Simulation summary

At the r2SCAN level, the Ru_Cu substitutional defect at the (112) symmetric [11̄0]-tilt grain boundary in θ-CuAl₂ (substitutional at the most open Cu site, one solute per 0.83 nm²) (remark: not checked against measurements) shows an energy of the segregated solute minus that of the solute on a substitutional site in bulk CuAl₂ of -0.41 eV. According to HSE06, the Hᵢ–F_O pair in quartz (SiO₂) (P3₂21) (spin magnetic moments of 1 and 0 μB in charge states -1 and -2, respectively) (remark: it has rearranged away from the named sites; one charge is never the lowest (negative U); the pair isn't bound at some charges; such values missed their lab check) has an E_rel (q = -1, from the q = -2 geometry) of 1.78 eV and an E_rel (q = -2, from the q = -1 geometry) of 2.13 eV. At the PBEsol on r2SCAN+rVV10 geometries level, a shorted FeCAP made of (001)-oriented Pca21 Hf₀.₅Zr₀.₅O₂ and W(110) electrodes (8 cation planes thick, ordered alloy, bcc W strained to fit the film, abrupt single-domain model, polarization counted from cubic fluorite, with Mo in place of all the outermost cations and 1 O added for each outermost cation at its top interface, polarized away from the top interface) (remark: not checked against measurements; sensitive to spin) shows a change in electron barrier height at the top interface relative to the stoichiometric interface of 0.61 eV. At the r2SCAN+rVV10 level, anatase TiO₂(001) fluorinated with 4.7 terminal F nm⁻², plus 3.1 HF nm⁻² adsorbed (A = 1.28 nm² per surface cell) (remark: a rebuilt layer, which a real surface needn't reach; from a provisional projection) shows a mean ICOHP in the starting surface of the oxygen–titanium back bonds that remain intact, surface O subsequently bonded to 2 added H of -5.91 eV and an average O-Ti back-bond ICOHP after surface modification (unbroken bonds, surface O with 2 added H) of -2.53 eV. At the ωB97X-D3(BJ) level, the gas-phase protolysis MoO2(acac)2 + HI → MoO2(acac)I + Hacac (Hacac: acetylacetone (enol), acac: acetylacetonate) shows a Δ‡S at 298 K and 1 bar (singlet PES, referenced to separated reactants) of -162.2 J/(mol K) and a ZPVE term in the enthalpy barrier for the singlet channel with respect to infinitely separated reactants of 12.0 kJ mol⁻¹. According to detailed balance with unit sticking on rev-vdW-DF2, Hf(CH3)2Cp2 adsorbed on Si-terminated HfSi(210) (axes b < c < a) (remark: this method missed its lab check on binding energies) has a log10 k_des (s⁻¹) at 200 °C of 5.1, a log10 k_des (s⁻¹) at 300 °C of 7.3 and a log10 k_des (s⁻¹) at 400 °C of 8.9. At the r2SCAN level, an O atom (bonded to 4 In; 2.56 Å from the defect) at an O vacancy holding one H (charge +1; as H on metal; the missing O was bonded to 4 In; nearest metals In at 2.2 Å, In at 2.2 Å, In at 2.5 Å, In at 2.6 Å and Ga at 3.6 Å) in a-In-Ga-O (cation ratio In:Ga = 2:1) (remark: such values missed their lab check; a learned potential made the glass) shows a nuclear quadrupole coupling constant C_Q of ¹⁷O of 3.63 MHz and a η (EFG) of 0.43. At the PBEsol level, the band of the bend of OH bonded to two Al (the 2nd highest in wavenumber of 4 such; 2 modes per cell) at the reacting site before the step Ru(chd)(CO)3 → Ru(chd)(CO)2* + CO (chd = 1,3-cyclohexadiene) on hydroxylated α-Al2O3(0001), with 15.3 bridging OH per nm² (1.4 nm² cell) (remark: not checked against measurements; rough, from few k-points) shows an in-plane IR intensity per cell (x + y) of 260 km/mol. At the HSE06 level, C interstitial defect in the vicinity of the nitrided SiO₂/4H-SiC{0001} polar-face interface (0.6 Å into the amorphous SiO2 from interface 2, the C face, (000-1), of 4H-SiC against nitrided SiO2, bonded to 2 C at charge +2, bonded to 1 C + 3 Si at charge -2) (remark: one site in one model; one charge is only metastable; includes a wider rearrangement of the stack; the defect moves or rebonds away from this site; not converged with the cell's size; its depth differs with its charge; this method missed its lab check) shows a defect level (+2/+1) above E_V of 4H-SiC of -1.42 eV, a +2/+1 defect level measured down from the conduction-band bottom of 4H-SiC of 4.56 eV, a (+2/+1) charge transition level above the VBM of amorphous SiO₂ of 0.86 eV and an energy from the +2/+1 transition level up to the amorphous SiO₂ CBM of 6.61 eV. According to rev-vdW-DF2, adsorbed SiH₂I₂ on iPr-dad-precovered (0.6 nm⁻²) Ni/Si-terminated NiSi(111) (1.54 nm² cell, iPr-dad: 1,4-diisopropyl-1,4-diazabutadiene) (remark: an adsorbed state may be short-lived) has a q_ads (Bader) of -0.62 e, an adsorption-induced work function shift Δφ of 0.05 eV and a highest unscaled harmonic adsorbate frequency ω_max of 2158 cm-1. At the PBEsol on HSE06 geometries level, interstitial H (charge +1; 4.6 Å into the amorphous Hf0.5Zr0.5O2 from the interface; nearest its centre are H at 0.0 Å, O at 1.0 Å and O at 2.2 Å) in a stack of amorphous Hf₀.₅Zr₀.₅O₂ on an amorphous SiO₂ substrate (remark: atoms' shifts narrowly missed their lab check; one small model of the interface) shows an initial-state shift in the 1s binding energy of one oxygen atom caused by the defect centered 3.3 Å away of 0.17 eV, an initial-state shift in the 1s binding energy of one oxygen atom caused by the defect centered 3.4 Å away of 0.06 eV and an initial-state shift in the 1s binding energy of one oxygen atom caused by the defect centered 3.5 Å away of 0.31 eV. At the HSE06 level, the Cᵢ–Pt_Si pair in Si-I (net magnetization 1 μB (q = +1), 0 μB (q = 0), metastable geometry for q = +1) (remark: the same atoms are lower as another defect; the spin is unsure; such values missed their lab check) shows an E_rel (q = +1, from the q = 0 geometry) of 0.11 eV, a Huang–Rhys factor on the q = +1 potential energy surface, starting from the q = 0 structure of 5.4, an effective phonon energy ħΩ in charge state +1, along the +1/0 configuration coordinate of 20 meV, an E_rel (q = 0, from the q = +1 geometry) of 0.11 eV, a Huang–Rhys factor on the q = 0 potential energy surface, starting from the q = +1 structure of 5.2 and an effective phonon energy ħΩ in charge state 0, along the +1/0 configuration coordinate of 20 meV. According to HSE06 on r2SCAN+rVV10 geometries, wurtzite GaN with As on 2.08% of the anion sites (stress-free, Ga48N47As cell, uniform polarization reversal through the layered hexagonal structure) has a calculated band gap (at the transition state) of 2.39 eV. At the RPBE ΔSCF on r2SCAN+rVV10 geometries level, an S atom (in FS; bonded to F, and to 2 Ti of the surface) of reacted SF4 (split into FS (on Ti) and 3 × F (on Ti)) on clean (100) surface of TiN (areal coverage of 0.86 per square nanometer) (remark: its lab check passed, but had no case like this; other products may be lower) shows a S 2p3/2 binding energy (referenced to the Fermi level, calibrated to one measured line) of 162.66 eV. At the r2SCAN molecular dynamics level, the recoil ejection of MoN from the surface of clean Mo(110) + 7.2 N/nm² (whole MoN group kicked away from the surface along its normal, ligands shared with neighbours included, 10 Mo-Mo, 1 Mo-N and 2 N-Mo surface bonds, Mo 1.01 Å below the topmost atom, 0.84 nm² slab cell at 0 K, single trajectory, 16.71 eV recoil, fragment = kicked atoms and clinging ligands, less whatever has broken away) shows a perpendicular kinetic energy of the ejecting fragment, t = 9.68 fs of 14.91 eV, a perpendicular kinetic energy of the ejecting fragment, t = 20.18 fs of 11.96 eV, a perpendicular kinetic energy of the ejecting fragment, t = 31.38 fs of 9.58 eV, a perpendicular kinetic energy of the ejecting fragment, t = 45.46 fs of 7.05 eV, a perpendicular kinetic energy of the ejecting fragment, t = 60.74 fs of 5.19 eV and a perpendicular kinetic energy of the ejecting fragment, t = 76.95 fs of 6.60 eV. At the HSE06 + transition-state theory with a kT/h prefactor level, a Si dangling bond (backed by two Si and one O) near the interface of HfO2/SiO2 on Si(001) (model 2) (0.5 Å into the Si from interface 1, the upper (001) face of Si against SiO2, total charge 0, reaction: Si• + HF → Si-F + H) (remark: one path at one site in one model; the released atom ends up bonded, not free; an end point may not be fully relaxed; the reactants have a lower arrangement; not checked against measurements) shows a log10 of the ZPE-corrected forward rate constant in s⁻¹ at 125 °C of 2.0 and a log10 of the ZPE-corrected forward rate constant in s⁻¹ at 400 °C of 6.7. According to PBEsol, the band of the symmetric C-H stretch of CH3 bonded to Si (3 modes per cell) at the reacting site after the step O-H* + SiMe3(NMe2) → O-SiMe3* + HNMe2 on β-Si₃N₄(0001) surface terminated with 6.0 OH and 6.0 NH per nm² (A_cell = 1.5 nm²) (remark: the product may have lower forms) has an average length of the stretching bonds of 1.104 Å. According to rev-vdW-DF2, a single HfSe₂ sheet on a polar monolayer In₂S₃ substrate of the α-In₂Se₃ structure type (HfSe₂ (1×1) on the four-coordinate face of the polar monolayer (1×1), the latter strained to match and polarized toward the interface) (remark: not checked against measurements) has an electric potential of the vacuum above relative to the vacuum below of 1.484 V. At the RPBE on r2SCAN geometries level, Bi_W in a-W₂C (avg. over sites) (remark: not checked against measurements; a learned potential made the glass; some hops don't start from their lowest state; some hops differ from the host atom's; only 2 sites gave a value; sites were chosen for an easy hop of the host's atom) shows an impurity–vacancy binding energy with a neighboring V_W (positive values mean attraction) of 0.42 eV and an E_a(vacancy hop) − E_a(W self-hop), from barrier difference minus vacancy binding of -1.21 eV. According to binary-encounter-Bethe (BEB) theory on G0W0 levels//ωB97X-D3(BJ), gaseous TeCl(NEt2) (name: chloro(diethylamido)tellurium) (remark: not checked against measurements) has an E(σ_max) for electron-impact ionization of 67 eV. At the r2SCAN+rVV10 level, planar-constrained hexagonal h-GaN with 8.33% of the cations replaced by Mg and 8.33% by Ti (lattice-matched in plane to wurtzite (0001), biaxially strained by +2%, one SQS supercell (Ga₄₀Mg₄Ti₄N₄₈)) (remark: not checked against measurements) shows an a-axis lattice parameter of 3.268 Å and a c-axis lattice parameter of 4.749 Å. According to HSE06 on r2SCAN geometries, a metal with a share of the trapped electrons at an O vacancy holding one H (charge -1; with two electrons trapped on metals) in low-density amorphous InGaZnO₄ (5.24 g/cm³) (remark: such values missed their lab check; a learned potential made the glass; some sites may ionize in a larger cell; most sites are probably less stable than at charge +1) has a mean absolute ⁶⁷Zn quadrupolar coupling constant C_Q over 11 sites where that atom is Zn of 22.0 MHz, a smallest absolute ⁶⁷Zn NQCC (C_Q) of 11 sites with Zn in that position of 9.3 MHz, a greatest magnitude of C_Q = e²qQ/h for ⁶⁷Zn among 11 sites where the species is Zn of 47.5 MHz, a 1σ width of the distribution of zinc-67 quadrupolar coupling (C_Q) magnitudes over 11 Zn sites of 11.3 MHz, a mean ⁶⁷Zn abs(C_Q), 3 sites bonded to 2 O and 1 H of 27.5 MHz and a magnitude of the ⁶⁷Zn quadrupole coupling constant C_Q (e²qQ/h), mean of 7 sites bonded to 3 O of 16.1 MHz. According to HSE06, Ge_2O≡Ge dangling bond near the Ge(001)/HfO₂ interface (0.4 Å into the Ge from interface 2, the lower (001) face of Ge against HfO2, total charge 0, reaction: Ge-H + H′2 → Ge-H′ + HH′) (remark: one path at one site in one model; an end point may not be fully relaxed; not checked against measurements) has a final-state energy E_FS measured from the neutral passivated site and gas-phase H₂ at infinite separation of 0.63 eV. At the r2SCAN+rVV10 level, the band of the skeletal bend at C bonded to three C and Pt (mixed with the skeletal bend at Pt bonded to seven C and two Ru; skeletal bend at CH bonded to two C and Pt; the lower in wavenumber of 2 such; one mode per cell) at the reacting site after the step Pt(MeCp)Me3 → Pt(MeCp)Me2* + Me* on Ru(0001), with a quarter layer of O in hcp hollows (2×2) (1.0 nm² cell) (remark: such values missed their lab check in r2SCAN+rVV10; the product may have lower forms) shows a harmonic vibrational frequency of 331 cm-1 and a harmonic frequency with H replaced by D of 286 cm-1.